Simulation summary

## SnK3BS5 (P21/m)
r2SCAN+rVV10 results
magnetic moment: 0.00 μB per atom